Simulation summary

DFT-r2SCAN gives Mg2Ga4Sn (P-1) a free-carrier plasma frequency of 4.62 eV, a v_F,rms of 7.76 ×10⁵ m/s, a λ × ρ_0 of 19.5 ×10⁻¹⁶ Ω m², a minimum plasma energy ħω_p of 3.55 eV, a maximum plasma frequency of 5.99 eV and a ρ_0λ along the best axis of 13.0 ×10⁻¹⁶ Ω m². DFT-HSE06 predicts that CaLa₂NbO₆ (R-3) has a calculated direct band gap of 2.09 eV.